Calculated properties

hexagonal ScTaN₂ (scandium tantalum nitride) (P6₃/mmc) by r2SCAN => density 9.84 g/cm³, energy above competing phases -77 meV/atom, cohesive energy 7.23 eV/atom
cubic Mn-Rh-Ir-Ga compound MnRh₂Ir₂Ga₃(100) surface (F-43m) by r2SCAN => surface energy 2.19 J/m2